Task: estimate the DFT-PBEsol result for Ti₃Mg₅ [Pmmm, No. 47].
Answer: ΔH_f 0.19 eV/atom

Q: What does DFT (r2SCAN) give for InGa₃PNSb₂ [Pmm2, No. 25]?
A: The ΔH_f is -0.03 eV/atom.

Q: What does DFT-PBEsol give for Sn3Zn2CdSe3Te3 [P31m]?
A: The ΔH_f is -0.37 eV/atom.

Q: What does DFT (LDA) give for KReF₆ [Fm3̄m, No. 225] (remark: doubtful: it includes the strain energy of another functional's geometry)?
A: The ΔH_f is -2.54 eV/atom.

Q: What does DFT-PBEsol give for H4PbAsCl3 [R3]?
A: The ΔH_f is -0.46 eV/atom.

Task: estimate the MACE-MPA-0 (machine-learned potential) result for Mg₇CuO₈ [R3̄m, No. 166].
Answer: ΔH_f -2.54 eV/atom

Q: What does LAK give for TiWCN [R3m, No. 160] (remark: doubtful: it includes the strain energy of another functional's geometry)?
A: The ΔH_f is -0.69 eV/atom.

Q: What does PET-OMat-S (machine-learned potential) give for Ag₄SiGeS₆ [P1, No. 1]?
A: The ΔH_f is -0.30 eV/atom.

Task: estimate the DFT-PBEsol result for MnFe₃Se₄ [P4̄2m, No. 111].
Answer: ΔH_f -0.22 eV/atom

Task: estimate the DFT-PBEsol result for RbPbRhF6 [F-43m].
Answer: ΔH_f -2.11 eV/atom

Task: estimate the DFT (r2SCAN) result for CdZn4S3Se2 [I-4m2].
Answer: ΔH_f -0.88 eV/atom

Q: What does r2SCAN+rVV10 give for Y₂SeO₅ [Aem2, No. 39] (remark: doubtful: it includes the strain energy of another functional's geometry)?
A: The ΔH_f is -2.83 eV/atom.

Task: estimate the DFT-PBEsol result for Pb₂ZnSnSe₂S₂ [Pm, No. 6].
Answer: ΔH_f -0.46 eV/atom

Q: What does GAM give for Cu₂ZnSnS₂Se₂ [C2, No. 5]?
A: The ΔH_f is -0.31 eV/atom.

Task: estimate the RPA@PBEsol result for Pt2B [P4/mmm] (remark: doubtful: it includes the strain energy of another functional's geometry).
Answer: ΔH_f -0.07 eV/atom

Q: What does SevenNet-l3i5 (machine-learned potential) give for InGa₂ [I4/mmm, No. 139] (remark: doubtful: it relaxed to a cell whose proportions differ from the given one's by over 8%)?
A: The ΔH_f is 0.04 eV/atom.